## a free-standing (112) film of 8 cation layers cut from tetragonal (P42/nmc) Hf0.5Zr0.5O2, indexed on a 3.6 × 3.6 × 5.2 Å cell, Hf and Zr in alternate planes, with 3 HCl taken up on each face per 37 Å² cell
one-shot HSE06 on r2SCAN+rVV10 orbitals and geometries results
remark: this method missed its lab check; it may have no barrier to the lower form; sensitive to the arrangement of H; only metastable; the k-mesh can miss a band edge
bulk-referenced ionization potential on the side with the higher vacuum level: 9.73 eV
bulk-referenced ionization potential on the side with the lower vacuum level: 9.58 eV